Computed values

When AgSb in P4/mmm, No. 123 is calculated with PBE (remark: doubtful: the cell and its end members may not have kept one structure), the energy of mixing from Ag and Sb in the Fm-3m structure is -2.823 meV/atom.